Computed values

* Si at the Σ3 (111)[1-10] symmetric tilt grain boundary (coherent twin) in fcc Cu, 1.51 solute atoms per nm²: RPBE (remark: the same calculation in r2SCAN missed its lab check; the solute's site lies off the boundary plane) segregation energy from its most stable site in bulk Cu (negative if bound) (most stable site) -0.01 eV